DFT results

[LAK on r²SCAN geometries] a-InGaO (In:Ga = 1:5), O atom (bonded to 1 In and 2 Ga; 3.73 Å from the defect) at interstitial H (charge +1; as a hydroxyl; nearest metals Ga at 2.3 Å, Ga at 2.6 Å, Ga at 2.6 Å, Ga at 2.7 Å and Ga at 2.9 Å) (remark: such values missed their lab check; a learned potential made the glass): quadrupole coupling C_Q of ¹⁷O = 4.40 MHz
[ωB97M-V//ωB97X-D3(BJ)] gaseous TeHPh, name: hydrido(phenyl)tellurium (remark: not checked against measurements): vertical ionization energy = 8.28 eV, adiabatic ionization energy = 7.89 eV
[r²SCAN + spin-orbit coupling + Boltzmann transport with a constant mean free path] BaCu2Sb2 (P4/nmm, tetragonal), r2SCAN-optimized geometry (remark: the same calculation in r2SCAN missed its lab check; so anisotropic that a polycrystal's value can lie far from the mean): apparent carrier density from the size of the mean Hall coefficient at 295 K = 1.08 ×10²² cm⁻³, Hall mobility at 295 K per nm of mean free path = 2.77 cm²/(V s)
[scalar-relativistic LDA] an isolated pair of neutral Mn and Sb atoms, lowest electronic state found, relative to the separate atoms (remark: not checked against measurements): interaction energy (0.3 Å apart) = 8083.5 eV, interaction energy (0.35 Å apart) = 5452.5 eV, interaction energy (0.4 Å apart) = 3815.6 eV, interaction energy (0.45 Å apart) = 2758.6 eV, interaction energy (0.5 Å apart) = 2014.6 eV, interaction energy (0.6 Å apart) = 1077.5 eV
[ωB97M-V/SMD//B3LYP-D4 with no outer waters] aqueous conversion of [NbO(C3H2O4)(OH)(H2O)2] (distorted octahedral, singlet, ligand bound by 2 carboxyl O) to [NbO(C3H3O4)(OH)2(H2O)2] (octahedral, singlet, ligand bound by 1 carboxyl O, protonated at carboxyl O), balanced by liquid water; ligand, in any protonation state: malonate (remark: not checked against measurements): standard Gibbs energy change at 25 °C = 1.0 kJ/mol
[rev-vdW-DF2] the reaction CH3N(CH3)CH2CHN(CH3)CH3* → CH3N(CH3)CHCHN(CH3)CH3* + H* on Ni-terminated δ-Ni2Si(100) (axes b < a < c) (remark: not checked against measurements): reaction energy (each species adsorbed separately) = 0.19 eV
[r2SCAN] beta-Si3N4 (P63/m), Si on N's site next to a vacancy of N, in its lowest form at each charge (remark: its two charges lie on unlike sites or axes; not checked against measurements): transition level above valence band (+1/0) = 1.31 eV, pressure coefficient of the transition level's height above the valence band (+1/0) = 9 meV/GPa, pressure coefficient of the transition level's depth below the conduction band (+1/0) = 6 meV/GPa
[DD-PBE0 on HSE06 geometries] IGZO (P2/m, monoclinic), In-site Hf paired with a vacant Zn site, Ga and Zn ordered in rows, charge 0, spin 1/2, on the In site with 6 O at a mean 2.19 Å, about C1 symmetry, nucleus: Zn with 4 O at 1.97 to 1.99 Å, 1.99 Å from the atom with the most spin (remark: this charge is never the stable one): quadrupole coupling eQVzz/h of ⁶⁷Zn = 10.5 MHz, net spin on the atom (in its Voronoi cell) = 0.002 electrons
[B3LYP-D4/C-PCM] the first transition state in the aqueous cleavage of the Si-N bond of Si(NH2)2(OH)-NH2 (a cluster model of silicon nitride) by water (helped by H3PO4), 3 further explicit waters, etchant at 1 mol/L, associative path; at this point: Si-O forms: Si-N distance (bond to the leaving group) = 1.877 Å, magnitude of the imaginary frequency = 92 cm-1, Si-O distance (forming bond) = 2.445 Å, angle between the forming bond and the bond to the leaving group = 177 degrees
[HSE06] defect complex of an oxygen vacancy and an added nitrogen atom near the a-SiO2/a-InGaZnO4 heterointerface, 1.3 Å from interface 1 on the amorphous InGaZnO4 side (remark: one site in one model; shallow levels aren't counted; the passivant doesn't stay bonded at the defect; includes a wider rearrangement of the stack): stable charge with the Fermi level at the VBM of amorphous InGaZnO4 = 4 e, stable charge with the Fermi level at the CBM of amorphous InGaZnO4 = -1 e
[RPBE//rev-vdW-DF2] C6H6/Ir(111) (remark: the same calculation in rev-vdW-DF2 missed its lab check): adsorption energy (negative if bound) = -0.50 eV, formation energy (against CH4(g) and H2(g)) = 6.50 eV
[r²SCAN+rVV10//rev-vdW-DF2] CHC(ads) → C2(ads) + H(ads) on Ru(0001) at a F precoverage of 11.8 nm⁻², A = 1.02 nm² (remark: not checked against measurements; the layer rearranges into a higher form than its reference, and a lower one may exist): reaction energy (each species adsorbed separately) = 1.44 eV
[r²SCAN+rVV10] clean platinum (111) surface, reaction RuCp2 → Ru(C5H5)* + C5H5* (dissociative adsorption), surface supercell of 1.07 nm² (remark: not checked against measurements; its electronic state is in doubt): reaction energy (from the separated reactants to the product) = -2.68 eV, reaction energy (from the separated reactants to the product, at the best site found) = -2.80 eV
[r²SCAN+rVV10] AlCl3 on clean RuAl(110), molecularly adsorbed at 1.00 per nm² (remark: this method missed its lab check; counts from the monomer, though the vapour can be largely dimers; at best metastable, as a reacted form is lower in r2SCAN+rVV10): adsorption energy (negative if bound) = -2.58 eV
[PBEsol] O at the coincidence boundary between Mo (001) and TiN (001), A = 0.79 nm² per solute, coincidence lattice of 8:9 surface meshes, azimuthal rotation 45°, TiN strained by -0.7% and -0.7% (remark: the same calculation in r2SCAN missed its lab check; an idealized interface, with no sites tried inside the TiN): Rice-Wang change in the work of separation per solute atom (negative if embrittling) (solute on the Mo fracture surface) = -1.79 eV
[HSE06 (relaxed in HSE06)] substitutional N on the O site in amorphous Ga-Zn-O (Ga:Zn = 1:1), in place of an O atom that was bonded to Ga at 1.84 and 1.89 Å and Zn at 1.91 Å, Fermi level at the bottom of the conduction band, with 1/2 N2 and 1/2 O2 as references (remark: a learned potential made the glass; not checked against measurements, and a related check on crystals missed; one site in one model): formation energy (charge +1) = 5.82 eV, formation energy (charge 0) = 4.28 eV, formation energy (charge -1) = 3.13 eV
[r²SCAN+rVV10] otherwise H-covered Si(001)-2×1, band of the antisymmetric Si-H stretch of SiH3 bonded to Ge (2 modes per cell) at the reacting site after the step SiH3CH3(g) → SiH3* + CH3* (at neighbouring atoms of two dimers in one row (bare Ge and bare Ge)), 2.4 nm² cell (remark: the product may have lower forms): harmonic wavenumber (intensity-weighted mean) = 2214 cm-1, anharmonic wavenumber (Morse estimate) = 2137 cm-1, harmonic wavenumber with D in place of H = 1600 cm-1
[r2SCAN] one added water molecule (whole or as two hydroxyls) in amorphous In-Ga-Zn oxide (In:Ga:Zn = 1:2:1), at a site beside a void where it rests at charge 0 as two hydroxyls, with O bonded to Ga at 2.06 Å, In at 2.19 Å, In at 2.39 Å, and O bonded to Ga at 1.90 Å, Zn at 2.20 Å, Zn at 2.32 Å (remark: a learned potential made the glass; not checked against measurements, and a related check on crystals missed; one site in one model; includes a lasting rearrangement of the glass): energy as two hydroxyls less that as the whole molecule = -0.92 eV
[rev-vdW-DF2//r²SCAN+rVV10] methylated amorphous SiO2 (a model of SiOCH), with 2.8 Si-CH3 and 1.4 OH per nm², reaction Ru(tmm)(CO)3 → Ru(tmm)(CO)2* + CO (Ru(tmm)(CO)3 = tricarbonyl(trimethylenemethane)ruthenium) at a full inhibitor layer of (dimethylamino)trimethylsilane (bound by SiMe3(NMe2) + H* → SiC3H9* + C2H7N; 0.7 per nm²), 1.45 nm² cell (remark: not checked against measurements; one patch of a glass that a learned potential made; the slab may have a lower form): transition-state energy (relative to the separated reactants) = 1.43 eV, activation barrier (from the adsorbed state) = 1.91 eV, shift of the transition-state energy by the inhibitor (inhibited less uninhibited surface, each at its best site) = 0.22 eV, reaction energy (from the separated reactants to the adsorbed products) = 1.25 eV, reaction energy (from the separated reactants to the separated products) = 1.45 eV
[ωB97M-V//ωB97X-D3(BJ)] gas-phase dissociation InCl2(NEtMe)⁺ → InCl(NEtMe)⁺ (rearranged) + Cl (remark: not checked against measurements; the ion is at best metastable): dissociation energy at 0 K = 2.82 eV
[PBE0-D3(BJ)//ωB97X-D3(BJ)] the gas-phase dissociative ionization e⁻ + GaH2(NMe3) → GaH2⁺ + NMe3 + 2 e⁻ (remark: not checked against measurements): thermochemical threshold energy at 0 K = 7.95 eV
[HSE06] defect complex of an oxygen vacancy and an added sulfur atom near the a-Al2O3/a-InGaZnO4 heterointerface, 1.5 Å from interface 1 on the amorphous InGaZnO4 side (remark: one site in one model; this method missed its lab check): isotropic O-17 hyperfine coupling of the atom with the most spin (charge state +1) = -80.7 MHz
[r²SCAN+rVV10//rev-vdW-DF2] reaction Rh(acac)(CO)2* → Rh(CO)2* + acac* on Rh(111) precovered with 10.2 O per nm², 1.57 nm² cell, acac: acetylacetonate (remark: the same calculation in rev-vdW-DF2 missed its lab check on clean surfaces' barriers; a lower path may have been missed; any barrier to entering the layer is left out; the slab's lower magnetic state isn't used): energy of the transition state relative to the gas-phase reactant = -1.14 eV
[HSE06] an O vacancy in amorphous In-Ga-Zn oxide (In:Ga:Zn = 3:2:1) (remark: a learned potential made the glass; not checked against measurements; the RPA puts such levels lower in energy; some of its traps are shallow in r2SCAN, and may ionise in a larger cell): standard deviation over sites of the transition level (+2/0) = 0.30 eV, standard deviation over sites of the transition level (+2/0, after any downhill hop at each charge) = 0.29 eV, standard deviation over sites of the transition level (+2/0, with both charges kept at one site) = 0.28 eV
[r2SCAN] Cu (Fm-3m), cleavage through a sheet of Mo on Cu sites in the (111) plane, 4.52 Mo per nm² or 1 per 4 primitive cells of the plane, neutral cell, cut between atomic planes 2.06 Å apart: rigid separation energy (at a rigid opening of 0.25 Å) = 0.280 J/m², rigid separation energy (at a rigid opening of 0.45 Å) = 0.709 J/m², rigid separation energy (at a rigid opening of 0.49 Å) = 0.799 J/m², rigid separation energy (at a rigid opening of 0.65 Å) = 1.160 J/m², rigid separation energy (at a rigid opening of 0.9 Å) = 1.667 J/m², rigid separation energy (at a rigid opening of 1.4 Å) = 2.388 J/m²
[r²SCAN+rVV10] reconstructed clean β-Ga2O3(010) surface after adsorption of 15.3 HCl molecules per nm², cell area 1.37 nm² (remark: a rebuilt layer, which a real surface needn't reach): shift of the vacuum level from the unmodified surface (against the potential deep in the slab) = -0.42 eV
[DD-RSH-CAM] calcium fluoride (Fm-3m, cubic), B in an interstitial position: distance from the B atom to its nearest neighbour, F (charge +3) = 1.36 Å, distance from the B atom to its nearest neighbour, F (charge +1) = 1.40 Å, distance from the B atom to its nearest neighbour, F (charge 0) = 1.42 Å, distance from the B atom to its nearest neighbour, F (charge -1) = 1.45 Å, distance from the B atom to its nearest neighbour, Ca (charge -3) = 2.33 Å
[HSE06] a-HfO2/a-InGaZn4O7 interface with a nearby oxygen vacancy, d = 5.1 Å from interface 2 into a-InGaZn4O7, first shell 2 Ga / 2 Zn (remark: one site in one model; one charge is only metastable; the glass itself may hold the carrier; the defect moves or rebonds away from this site; a lower structure may be missing; this method missed its lab check): transition level above valence band of amorphous InGaZn4O7 (+2/0) = 3.07 eV, transition level below conduction band of amorphous InGaZn4O7 (+2/0) = -0.59 eV, transition level above valence band of amorphous HfO2 (+2/0) = 3.10 eV, transition level below conduction band of amorphous HfO2 (+2/0) = 2.46 eV
[HSE06] monoclinic hafnium dioxide (P21/c, monoclinic), interstitial O, charge +1, spin 1/2, about C1 symmetry, nucleus: O with 3 Hf at 2.05 to 2.13 Å and 1 O at 2.30 Å, 2.3 Å from the atom with the most spin: principal ¹⁷O hyperfine value (smallest in size) = -5.80 MHz, principal ¹⁷O hyperfine value (middle in size) = -6.20 MHz, principal ¹⁷O hyperfine value (largest in size) = -57.0 MHz, core-polarization part of the isotropic ¹⁷O hyperfine coupling = 14.3 MHz
[PBE0-D3(BJ)/SMD//B3LYP-D4 with 12 explicit outer waters] the aqueous equilibrium [Fe(H2O)6]²⁺ + C2H6O7P2²⁻ ⇌ [Fe(C2H6O7P2)(H2O)4] + 2 H2O, ligand, in any protonation state: 1-hydroxyethane-1,1-diphosphonate (remark: the same calculation in ωB97M-V/SMD missed its lab check; the method's mean absolute error on like measurements is 2.2 log units): log10 of the binding constant at 25 °C = 8.2
[r²SCAN with HSE06 band edges + a polaron self-interaction correction] ordered Hf0.5Zr0.5O2 (Cmmm, orthorhombic), Zr-site B, μ_B = 0 eV and μ_Zr = 0 eV, referenced to the elements (remark: not checked against measurements): formation energy with Fermi level at valence band top (charge 0) = 7.62 eV
[optB88-vdW//rev-vdW-DF2] surface dissociation step CH3N(CH2)CH2CHN(C)CH3* + * → CH3N(C)CHCH2N(CH2)CH2* + H* on Al/Co-terminated CoAl(110) (remark: not checked against measurements): reaction energy (each species adsorbed separately) = -0.15 eV